crystal & symmetry & case & functional & result \\
\hline
Ti4CoHg3 & #123 & - & HSE12 & electronic density of states near the Fermi level (within about 0.2 eV) 0.302 states/eV per atom; spin polarization near the Fermi level 36.56 %; maximum local spin moment 1.911 μ_B \\
Na6ZnSn2 & C2/m & - & DFT (PBEsol) & electronic density of states near the Fermi level (within about 0.2 eV) 0.107 states/eV per atom \\
Sc2Cu2Al2InSn & #65 & (100) biaxial strain, ε∥ = +2.25%, ε⊥ = 0 & DFT (r2SCAN) & electronic density of states near the Fermi level (within about 0.2 eV) 0.431 states/eV per atom; strain energy 11.12 meV/atom; mean biaxial stress (tension positive) 4.185 GPa \\
MgLa2FeSe6 & #148 & - & BEEF-vdW & electronic density of states near the Fermi level (within about 0.2 eV) 0.637 states/eV per atom; spin polarization near the Fermi level -58.38 %; maximum local spin moment 1.296 μ_B \\